Computed values

Compound  Space group  Method  Intrinsic spin Hall conductivity calculated with HSE06 [ħ/e S/cm]  HSE06 spin Hall conductivity with spin polarization parallel to the spin current [ħ/e S/cm]
Li2Pt2CuZn  P-6m2  HSE06, intrinsic part, bands filled at 300 K  111  182
YPt3H4  P63/mmc  HSE06, intrinsic part, bands filled at 300 K  193  225
YAuPb  F-43m  HSE06, intrinsic part, bands filled at 300 K  92  0
Au8PbSi  P-42m  HSE06, intrinsic part, bands filled at 300 K  323  270
LiMgPt3Zn  P4mm  HSE06, intrinsic part, bands filled at 300 K  278  85
half-Heusler HfIrAs  -  HSE06, intrinsic part, bands filled at 300 K  7  0
Ir3ZnIn2  P-3m1  HSE06, intrinsic part, bands filled at 300 K  264  6
Au3TlSi  Amm2  HSE06, intrinsic part, bands filled at 300 K  8  197
BaCd2Bi2  I4/mmm  HSE06, intrinsic part, bands filled at 300 K  79  105